Computed values

Within HSE06 on r2SCAN geometries, an O atom (bonded to 3 Ga at 1.86 to 1.95 Å) in a-InGaO (In:Ga = 1:2) (defect-free, melt-quenched sample 6) (remark: such values missed their lab check; a learned potential made the glass) is found to have a ¹⁷O NMR quadrupolar coupling parameter C_Q of 6.10 MHz. An O atom (bonded to 2 In and 1 Ga; 3.50 Å from the defect) at an O vacancy (charge +2; the missing O was bonded to 1 In and 2 Ga; nearest metals In at 2.3 Å, Ga at 2.3 Å, Ga at 2.4 Å, In at 2.9 Å and In at 3.4 Å) in amorphous In-Ga-Zn-O (In:Ga:Zn = 3:2:1) was studied in HSE06 on r2SCAN geometries (remark: such values missed their lab check; a learned potential made the glass; includes a lasting rearrangement of the glass), where its ¹⁷O NMR quadrupolar coupling parameter C_Q equals 4.64 MHz. An O atom (bonded to 2 In and 1 Ga; 2.86 Å from the defect) at interstitial H (charge -1; as H on metal; nearest metals Ga at 1.6 Å, In at 2.1 Å, Ga at 3.0 Å, Ga at 3.1 Å and Ga at 3.4 Å) in a-InGaO (In:Ga = 2:1) was studied in HSE06 on r2SCAN geometries (remark: such values missed their lab check; a learned potential made the glass; usually not the lowest form at this charge), where its ¹⁷O NMR quadrupolar coupling parameter C_Q equals 5.52 MHz. Within DFT-r2SCAN, an O atom (neighbours In at 2.14 Å (which has 5 O), In at 2.19 Å (5 O), In at 2.31 Å (4 O), In at 2.54 Å (6 O); 2.1 Å from the defect) at an O vacancy (charge 0; the missing O was bonded to 3 In; nearest metals In at 1.9 Å, In at 2.0 Å, In at 2.5 Å, Zn at 3.0 Å and Zn at 3.1 Å) in a-InZnO (In:Zn = 2:1) (remark: such values missed their lab check; a learned potential made the glass) is found to have a ¹⁷O NMR quadrupolar coupling parameter C_Q of 2.97 MHz and a quadrupole asymmetry parameter η of 0.34. Within DFT-r2SCAN, an O atom (bonded to 3 Ga; 2.91 Å from the defect) at an O vacancy holding one H (charge +1; as H on metal; the missing O was bonded to 1 In and 2 Ga; nearest metals Ga at 1.6 Å, Ga at 2.0 Å, In at 2.5 Å, Ga at 3.3 Å and Ga at 3.6 Å) in a-InGaO (In:Ga = 1:5) (remark: such values missed their lab check; a learned potential made the glass; the sign means little, as η is near 1) is found to have a ¹⁷O NMR quadrupolar coupling parameter C_Q of -4.54 MHz and a quadrupole asymmetry parameter η of 0.98. An O atom (bonded to 1 In, 2 Ga and 1 Zn; 3.03 Å from the defect) at an O vacancy holding one H (charge +1; as H on metal; the missing O was bonded to 3 In; nearest metals In at 2.1 Å, In at 2.2 Å, In at 2.6 Å, Ga at 2.7 Å and Ga at 3.2 Å) in amorphous In-Ga-Zn-O (In:Ga:Zn = 2:1:3) was studied in LAK on r2SCAN geometries (remark: such values missed their lab check; a learned potential made the glass), where its ¹⁷O NMR quadrupolar coupling parameter C_Q equals -1.93 MHz. Within DFT-r2SCAN, an O atom (bonded to 1 Ga and 2 Zn; 3.19 Å from the defect) at an O vacancy (charge 0; the missing O was bonded to 1 Ga and 3 Zn; nearest metals Zn at 1.6 Å, Ga at 1.6 Å, Zn at 2.4 Å, Zn at 2.4 Å and Ga at 3.2 Å) in a-GaZnO (Ga:Zn = 1:5) (remark: such values missed their lab check; a learned potential made the glass) is found to have a ¹⁷O NMR quadrupolar coupling parameter C_Q of 4.13 MHz and a quadrupole asymmetry parameter η of 0.55. Within DFT-r2SCAN, an O atom (bonded to 4 Zn at 1.93 to 1.95 Å) in amorphous In-Ga-Zn-O (In:Ga:Zn = 1:3:6) (defect-free, melt-quenched sample 6) (remark: such values missed their lab check; a learned potential made the glass) is found to have a ¹⁷O NMR quadrupolar coupling parameter C_Q of -1.26 MHz and a quadrupole asymmetry parameter η of 0.29.